DFT results

formula, symmetry, system, functional, electron affinity [eV]
In₃AlSb₄ (101) surface, "I4̄2m, #121", "top layer Sb, then In, from the bulk band edges", r2SCAN+rVV10, 4.09
Sr₂InNbO₆ (001) surface, "P2₁/c, #14", "top layer 2 O, then InNb, from the bulk band edges", r2SCAN, 2.06
ZnBeSi₂N₄ (110) surface, "I4̄, #82", "top layer ZnSiN₂, then N, from the bulk band edges", r2SCAN, 2.15
CoPSe, Pbca, "(100) surface, ending in PSe over Co, from the bulk band edges", r2SCAN, 4.60
In2TeS2, I41md, "(110) surface, ending in In over half a plane of S and Te, from the bulk band edges", HSE06, 3.57
Zr2WO4(PO4)2, Pbcn, "(100) surface, ending in O over O, O and P, from the bulk band edges", HSE06, 4.03
strontium zirconate (100) surface, "Pnma, #62", "top layer 2 O, then SrO, from the bulk band edges", r2SCAN, 2.22
strontium magnesium fluoride (010) surface, "Cmc2₁, #36", "top layer F, then SrF, from the bulk band edges", HSE06, 0.78